Calculated properties

r2SCAN+rVV10 run on GaFeV3Se8 (R3m, #160), neutral vacant Se site (next to 1 Fe and 2 V), 26-atom simulation cell (remark: doubtful: the cells may differ in a second way, such as a distortion that only some of them made, so their differences needn't come from the stated change) finished: average DOS within approximately ±0.4 eV of the Fermi level = 0.301 states/eV per atom, spin polarisation of the electronic states near the Fermi level = 20.34 %, M_tot per cell = 14.19 μ_B, largest atomic spin magnetic moment = 2.831 μ_B
DFT-r2SCAN run on Al4CuNi (P-3m1, #164) finished: average DOS within approximately ±0.4 eV of the Fermi level = 0.361 states/eV per atom
BLYP run on WC-type MoC finished: average DOS within approximately ±0.4 eV of the Fermi level = 0.242 states/eV per atom
TASK run on Sn3AlLa4 (Pmm2, #25) finished: average DOS within approximately ±0.4 eV of the Fermi level = 0.684 states/eV per atom
DFT-HSE06 run on Y8As3PS4 (R-3m, #166), neutral As-on-S antisite defect (site 2 of 2), 32-atom simulation cell finished: average DOS within approximately ±0.4 eV of the Fermi level = 0.261 states/eV per atom
DFT-PBEsol run on IrRu5 (P-62m, #189), neutral vacant Ru site (next to 2 Ir and 10 Ru), 36-atom simulation cell finished: average DOS within approximately ±0.4 eV of the Fermi level = 0.858 states/eV per atom
DFT-PBEsol run on ZnNi3Sc2 (P63/mmc, #194), Mg replacing Sc, on 1 of 12 sublattice sites finished: average DOS within approximately ±0.4 eV of the Fermi level = 0.622 states/eV per atom
r2SCAN+D3(BJ)-ATM run on InZnPt2Mg2 (P-4m2, #115) (remark: doubtful) finished: average DOS within approximately ±0.4 eV of the Fermi level = 0.385 states/eV per atom, excess enthalpy over a mechanical mixture of F-43m MgPtIn and F-43m MgPtZn = 25.86 meV atom⁻¹